Calculated properties

When oxygen adatom on chlorine-precovered rhodium (211) (5.6 × 10¹⁴ Cl atoms/cm²) (A = 1.07 nm²) is calculated with r2SCAN+rVV10//rev-vdW-DF2 (remark: the same calculation in rev-vdW-DF2 missed its lab check on clean surfaces; the slab's lower magnetic state isn't used), the formation energy referenced to gas-phase H$_2$O and H$_2$ is 0.94 eV and the ΔE$_{ads}$ relative to the clean surface (positive = weaker adsorption) is 0.83 eV.